formula & system & functional & remark & log10 γ (reaction probability per gas-phase collision with the surface, no blocking by the layer, 300 °C) \\
\hline
reaction Ru(CH2CHCHCH2)(PhEt)* → Ru(cyclo[C(CHCH3)CHCHCHCHCH])(CH2CHCHCH2)* + H* on Ru(0001) precovered with 7.5 O per nm² & 1.59 nm² cell, PhEt: ethylbenzene & harmonic transition-state theory on r2SCAN+rVV10//rev-vdW-DF2 & the same calculation in rev-vdW-DF2 missed its lab check on clean surfaces' barriers; may be too fast, as any rise to the separated fragments isn't counted & 0.0 \\